Computed values

Q: What does r²SCAN+rVV10 give for the reaction Ge-Se + HBr → Ge-Br + H-Se of one molecule with one Ge-Se bond in amorphous-phase GeSe2 (attack on Ge bonded to 3 Se, cleaving one typical 2.65 Å bond to Se that links 3 Ge, at 97° and 105° to that bond) (remark: a learned potential made the glass; the attacked bond doesn't fully break)?
A: The zero-point energy (ZPE) contribution to the transition state energy, referenced to the isolated molecule and the empty glass is 0.02 eV and the ZPE correction to the reaction energy (from the gas-phase molecule and pristine glass) is 0.05 eV.

Q: What does r²SCAN+rVV10 give for the reaction Si-Si + HCl → Si-Cl + H-Si of one molecule with one Si-Si bond in amorphous hydrogenated silicon with 10 at.% hydrogen content (simulated as H12Si108) (at one 2.41 Å bond picked as typical, with the attacked Si bonded to 4 Si, and the leaving Si to 4 Si at angles of 90°, 107° and 118° to the bond, with the molecule beside it, before it reacts) (remark: a learned potential made the glass)?
A: The partial charge of the attacked silicon from Bader analysis is 0.06 e, the leaving Si Bader charge is 0.04 e, the Bader charge of the molecule-derived Cl is -0.48 e and the net Bader charge on the transferring H is 0.20 e.

Task: estimate the binary-encounter-Bethe (BEB) theory on G0W0 levels//ωB97X-D3(BJ) result for gaseous PtF (name: platinum monofluoride) (remark: not checked against measurements).
Answer: total electron-impact ionization cross section Q_ion(10 eV) 0.0163 Å², total electron-impact ionization cross section Q_ion(12 eV) 0.677 Å², total electron-impact ionization cross section Q_ion(15 eV) 1.85 Å², total electron-impact ionization cross section Q_ion(20 eV) 3.76 Å², total electron-impact ionization cross section Q_ion(30 eV) 6.14 Å² and total electron-impact ionization cross section Q_ion(50 eV) 8.07 Å²

Q: What does HISS give for a Si vacancy near the interface of HfO2/SiO2 on Si(110) (0.8 Å into the Si from interface 1, the upper (110) face of Si against SiO2, at a site bonded to 1 O + 3 Si, Fermi level at the VBM of Si, against Si) (remark: one site in one model; not checked against measurements)?
A: The formation energy of the +2 charge state is 2.19 eV.

Task: estimate the r²SCAN+rVV10 result for a single V adatom on Fe(100) (remark: this method missed its lab check on barriers; functionals disagree on its spin).
Answer: hopping barrier along the easiest diffusion direction 0.495 eV and activation barrier for atomic exchange between the adatom and the surface layer 0.964 eV

Q: What does HSE06 ΔSCF give for an added Cl atom (bonded to 1 Ga at 2.41 Å and 1 Zn at 2.46 Å with an angle of 142°; 0.6 Å into the amorphous InGaZnO4 from the interface) at an O vacancy with added 2 Cl (charge 0; 0.9 Å into the amorphous InGaZnO4 from the interface) in a stack of amorphous Al2O3 film on amorphous InGaZnO4 (remark: atoms' shifts narrowly missed their lab check; one small model of the interface; includes a wider rearrangement of the stack)?
A: The XPS binding energy of Cl 2p3/2 from the valence-band edge of amorphous InGaZnO4, with single-line calibration to experiment is 196.04 eV.

Q: What does harmonic transition-state theory on rev-vdW-DF2 give for the elementary step *PtF6 + *Si(CH3)3 → *PtF5 + *SiF(CH3)3 on the Pt(111) surface (remark: this method missed its lab check on barriers; the saddle is only one stage's, and another may be higher; a lower minimum lies just before the saddle; DFT didn't follow the whole path)?
A: The 200 °C forward rate constant per site at unit coverages, log10(k/s⁻¹) is 6.2, the 300 °C forward rate constant per site at unit coverages, log10(k/s⁻¹) is 7.2 and the 400 °C forward rate constant per site at unit coverages, log10(k/s⁻¹) is 8.0.

Q: What does optB88-vdW//rev-vdW-DF2 give for the reaction Co(CH2CHCH2)(CO)3(g) + 1/2 CH3OH(g) → Co(s) + 3/2 CH2CCH2(g) + 3/2 CO2(g) + 1/2 HCHO(g) (remark: this method missed its lab check, putting depositions too far uphill)?
A: The reaction energy (electronic) is 1.60 eV, the free energy change of the reaction at 200 °C, 1 bar of each gas is 0.17 eV, the free energy change of the reaction at 300 °C, 1 bar of each gas is -0.09 eV and the free energy change of the reaction at 400 °C, 1 bar of each gas is -0.34 eV.

Q: What does r2SCAN give for the fluorine-vacancy pair (F_i–V_Ca) in fluorite CaF2 (lowest-energy structure taken separately for each charge) (remark: not checked against measurements)?
A: The relaxation volume at charge -1, Fermi level at the top of the valence band is 13.9 Å³, the charge-state -1 relaxation volume, Fermi level pinned to the conduction band edge is 3.1 Å³, the ∂E^f/∂ε_biax, (001) plane, tensile ε > 0, q = -1, EF = VBM is -111 meV/%, the strain derivative of the defect formation energy for uniaxial stress along [110] (tensile strain positive), charge state -1, EF at the VBM, minimum over defect orientations is -47 meV/% and the maximum strain derivative of the defect formation energy over orientations, uniaxial tension along [110], charge state -1, Fermi level at the VBM is -12 meV/%.

Task: estimate the transition-state theory on r²SCAN+rVV10 result for the etch step (*O)3SiF + HF(g) + H2O(g) → (*O)2SiF2 + *OH + H2O(g) (HF breaking the Si-O back bond, with H2O as the proton's relay; once the site has reacted with 1 HF) on adsorbate-free α-quartz SiO2(0001) terminated by siloxane bridges (1.44 nm² surface cell) (remark: this method missed its lab check on barriers; the products lie above the transition state).
Answer: log10 of the rate constant in s⁻¹ for reaction from the adsorbed state at 25 °C 1.5, log10 of the rate constant in s⁻¹ for reaction from the adsorbed state at 250 °C 5.6 and log10 of the rate constant in s⁻¹ for reaction from the adsorbed state at 600 °C 7.7

Task: estimate the r²SCAN on HSE06 geometries result for manganese substituting for hafnium in HfSiO4 (space group I41/amd, No. 141) (charge +2, spin 5/2, about Cs symmetry, nucleus: Hf with 8 O at 2.07 to 2.34 Å, 3.37 Å from the atom with the most spin) (remark: hardly checked against measurements for such a metal; the isotropic part lacks core polarization).
Answer: A_iso(¹⁷⁷Hf) 1.93 MHz and ¹⁷⁷Hf anisotropic hyperfine parameter b (A∥ = a + 2b) 0.22 MHz

Task: estimate the rev-vdW-DF2 result for the transition state of fluorine in-diffusion at the Co–Si-terminated CoSi2(110) surface (most weakly bound F adatom at a coverage of 4.9 atoms/nm² (4 per cell), the rest remaining adsorbed, between its most stable surface site and its most stable subsurface site within 2.15 Å of the surface).
Answer: maximum displacement of a substrate atom due to all F atoms in the supercell 0.71 Å and substrate deformation energy per supercell caused by all its F atoms 3.12 eV